Simulation summary

At the HISS level, a C-on-O substitution in monoclinic zirconium(IV) oxide (on the O site with 4 Zr neighbours at a mean 2.21 Å, net spin 1 μB at charge -1 and 0 μB at charge -2) (remark: one charge is never the lowest (negative U); the host also self-traps holes; such barriers missed their lab check, and real ones can be far lower) shows a nonradiative hole capture barrier in the Marcus approximation, charge state -2 before capture of 1.53 eV.
According to HSE06, a pair made of a Sn-on-In substitution and the O vacancy in cubic diindium trioxide (on the In site with 6 O neighbours at a mean 2.19 Å, net spin 0 μB at charge +3 and 1 μB at charge +2) (remark: one charge is never the lowest (negative U); the pair isn't bound at some charges; the host also self-traps holes; from an extrapolated curve; such barriers missed their lab check, and real ones can be far lower) has a nonradiative hole capture barrier in the Marcus approximation, charge state +2 before capture of 1.34 eV.
According to DD-r²SCAN, C on Al's site next to a vacancy of O in alpha-Al2O3 (R-3c) (net spin 1 μB at charge 0 and 2 μB at charge -1) (remark: it has rearranged away from the named sites; one charge is never the lowest (negative U); the same atoms are lower as another defect; other motions may carry the capture; one vibration describes it poorly; such barriers missed their lab check, and real ones can be far lower) has a nonradiative hole capture barrier in the Marcus approximation, charge state -1 before capture of 0.38 eV.
According to HISS, Ca on Ga's site next to a vacancy of Ga in β-Ga2O3 (C2/m) (on the Ga site with 4 O neighbours at a mean 1.84 Å and the Ga site with 4 O neighbours at a mean 1.84 Å, net spin 4 μB at charge +2 and 3 μB at charge +1, in a metastable form at charge +1) (remark: it has rearranged away from the named sites; one charge is never the lowest (negative U); the same atoms are lower as another defect; the spin is unsure; such barriers missed their lab check, and real ones can be far lower) has an activation barrier for capture of an electron at charge +2, Marcus model of 1.06 eV.
At the DD-r²SCAN level, a C-on-O substitution in periclase (magnesium monoxide) (net spin 2 μB at charge +2 and 3 μB at charge +1) (remark: one charge is never the lowest (negative U); the carrier changes its orbital on the way; one vibration describes it poorly; from an extrapolated curve; such barriers missed their lab check, and real ones can be far lower) shows an activation barrier for capture of an electron at charge +2, Marcus model of 0.38 eV, a classical hole capture barrier at charge +1 from the configuration coordinate diagram of 0.16 eV and a nonradiative hole capture barrier in the Marcus approximation, charge state +1 before capture of 0.21 eV.
According to r2SCAN, a pair made of a Ga-on-Si substitution and the Ge vacancy in zinc blende Si0.5Ge0.5 (an ordered alloy, net spin 0 μB at charge +1 and 1 μB at charge 0) (remark: the same atoms are lower as another defect; one charge would lose its carrier to a band; such barriers missed their lab check, and real ones can be far lower) has an activation barrier for capture of an electron at charge +1, Marcus model of 2.18 eV, a classical hole capture barrier at charge 0 from the configuration coordinate diagram of 0.04 eV and a nonradiative hole capture barrier in the Marcus approximation, charge state 0 before capture of 0.04 eV.
At the HSE06 level, a substitutional Cl dopant in carbon (Fd-3m, #227) (net spin 2 μB at charge +1 and 3 μB at charge 0) (remark: the spin is unsure; the carrier changes its orbital on the way; such barriers missed their lab check, and real ones can be far lower) shows an activation barrier for capture of an electron at charge +1, Marcus model of 1.07 eV and a nonradiative hole capture barrier in the Marcus approximation, charge state 0 before capture of 1.16 eV.
According to HISS, a N-on-O substitution in rutile tin(IV) oxide (net spin 0 μB at charge +5 and 1 μB at charge +4) (remark: it has rearranged away from the named sites; the same atoms are lower as another defect; an unsure charge correction; such barriers missed their lab check, and real ones can be far lower) has an activation barrier for capture of an electron at charge +5, Marcus model of 0.33 eV, a classical hole capture barrier at charge +4 from the configuration coordinate diagram of 0.14 eV and a nonradiative hole capture barrier in the Marcus approximation, charge state +4 before capture of 0.13 eV.
At the DD-r²SCAN level, a Bi-on-Y substitution in C-type yttrium sesquioxide (on the Y site with 6 O neighbours at a mean 2.28 Å, net spin 0 μB at charge +2 and 1 μB at charge +1) (remark: one charge is never the lowest (negative U); such barriers missed their lab check, and real ones can be far lower) shows an activation barrier for capture of an electron at charge +2, Marcus model of 1.25 eV.
According to HSE06, a pair made of the H interstitial and an O self-interstitial in monoclinic hafnium(IV) oxide (net spin 1 μB at charge -2 and 0 μB at charge -3, in a metastable form at charge -3) (remark: one charge is never the lowest (negative U); the pair isn't bound at some charges; the carrier moves to other atoms on the way, and a lower barrier may exist; one vibration describes it poorly; the host also self-traps holes; from an extrapolated curve; such barriers missed their lab check, and real ones can be far lower) has a nonradiative hole capture barrier in the Marcus approximation, charge state -3 before capture of 0.02 eV.
According to HSE06, a B-on-Ge substitution in α-quartz germanium(IV) oxide (net spin 2 μB at charge +1 and 1 μB at charge 0, in a metastable form at charge 0) (remark: the same atoms are lower as another defect; the carrier changes its orbital on the way; such barriers missed their lab check, and real ones can be far lower) has a nonradiative hole capture barrier in the Marcus approximation, charge state 0 before capture of 0.03 eV.
According to DD-r²SCAN, a pair made of a Ga-on-Si substitution and the Si vacancy in 4H-carborundum (on the hexagonal site of Si and the quasi-cubic site of Si, net spin 3 μB at charge -2 and 2 μB at charge -3) (remark: the spin is unsure; the pair isn't bound at some charges; such barriers missed their lab check, and real ones can be far lower) has an activation barrier for capture of an electron at charge -2, Marcus model of 0.08 eV.